Calculated properties

[PBEsol ΔSCF on r2SCAN+rVV10 geometries] clean monoclinic HfO2(001) surface, surface Hf atom (bonded to 5 O, and to F and Xe of the adsorbate; 1.0 Å below the adsorbate-free surface's top heavy atom) beside reacted XeF2 (split into Xe (on Hf) and 2 × F (on Hf)), θ = 0.95 nm⁻² (remark: its lab check passed, but had no case like this; the surface is metastable, as it has a lower form; other products may be lower; less sure for a transition metal in a compound): core-level Hf 4f7/2 binding-energy shift (relative to the substrate's own line) = 0.23 eV